Simulation summary

According to PBEsol+D3(BJ), BiAuNF (space group P3m1) has a density of states within about 0.2 eV of the Fermi energy of 0.444 states/eV per atom and a mean carrier speed at the Fermi energy of 5.605 10⁵ m/s.

At the PBEsol level, SnSi2GeSe8 (space group P2) shows a formation enthalpy of -0.30 eV/atom.

At the rev-vdW-DF2 level, Ge2Ga2Se5 (space group P-3m1) (under 6 GPa) shows a lattice parameter a of 3.749 Å, a c lattice constant of 14.88 Å, a ρ of 6.230 g cm⁻³, a mean nearest-neighbour (NN) spacing of 2.601 Å, a min. Ga–1NN distance of 2.485 Å and a longest Ga–neighbour distance in the first coordination sphere of 2.767 Å.

According to MACE-MPA-0 (machine-learned potential), Zr3Sn3N8 (space group R3) has a GH of 23.89 GPa, a Young's modulus E in the Hill approximation of 66.14 GPa, an elastic tensor component C11 of 138.0 GPa, an elastic tensor component C12 of 79.66 GPa, an elastic tensor component C13 of 69.48 GPa and an elastic tensor component C33 of 145.7 GPa.